| Compound | Space group | Case | Method | Remark | Result | lab value |
|---|---|---|---|---|---|---|
| Pd2NiAu3Sn6 | No. 12 | - | PBEsol | - | formation energy per atom -0.35 eV/atom | - |
| Ir2Cu3 | No. 166 | (10-11) slab, 9.2 Å thick film | HISS | - | vacuum work function 4.86 eV | - |
| CrFeNi14 | No. 123 | Pd-for-Ni substitution (site 1 of 5), site fraction 1/28 | PBEsol | - | electronic density of states near the Fermi level (within about 0.4 eV) 1.448 states/eV per atom; spin polarization near the Fermi level -24.45 %; total magnetic moment per cell 19.96 Bohr magnetons; maximum local spin moment 2.823 Bohr magnetons | - |
| zinc-blende AlN | - | - | SCAN0 | - | theoretical widest band gap in the vicinity of the Fermi level 5.707 eV; theoretical energy of the lowest unoccupied state relative to the highest occupied state 5.707 eV | band gap = 5.34 eV (zinc blende, indirect) |
| Sr2CaAsPO8 | R3m | - | r2SCAN | - | electron effective mass 0.49 mₑ | - |
| Mg6Ga5N | No. 167 | neutral Ga-on-Mg antisite defect, periodic cell with 24 atoms | PBEsol | - | electronic density of states near the Fermi level (within about 0.4 eV) 0.301 states/eV per atom | - |
| IrCo | No. 187 | (11-20) slab, 6.6 Å thick film | r2SCAN | - | vacuum work function 4.58 eV | - |
| Ge4Te3SSe4 | P1 | - | r²SCAN+D3(BJ) | doubtful: it includes the strain energy of another functional's geometry | formation energy per atom -0.19 eV/atom | - |
| Ti2Ni2Ga | No. 127 | (101) slab, 9.6 Å thick film | HSE06 | - | theoretical electronic band gap 0.00 eV | - |
| As4S3Te3 | - | Se substituting for Te (6-fold site) in a sheet, 1 in 6 | PBEsol | doubtful | ionisation energy 5.91 eV | - |
| Sc4TiAs5 | No. 87 | (110) slab, 11.9 Å thick film | PBEsol | - | surface energy γ 1.22 J/m2 | - |
| Sc2AlN3 | P21/m | - | r²SCAN+D3(BJ) | - | volume 10.2 A^3/atom | - |
| Al3NP2 | No. 156 | neutral N vacancy defect (4-fold site), 36-atom supercell, elemental reference states | MACE-MPA-0 (machine-learned potential) | - | energy of formation 3.30 eV | - |
| Ca3PdGa3Ge2 | No. 189 | - | MACE-MPA-0 (machine-learned potential) | - | bulk elastic modulus 53 GPa | - |
| CrWN2 | No. 8 | Mo-for-Cr substitution, site fraction 1/8 | PBEsol+DMFT | - | largest lasting magnetic moment of any d shell in the paramagnetic regime 2.536 Bohr magnetons; maximum equal-time d-shell moment 2.888 Bohr magnetons | - |
| AgAlTe2 | No. 122 | C-for-Al substitution, site fraction 1/8 | r2SCAN | - | a-axis length 6.344 Å; cell length c 11.88 Å; average distance from the dopant site to its 4 nearest neighbors 2.332 Å; per-atom volume change ΔV/V_0 -2.778 % | - |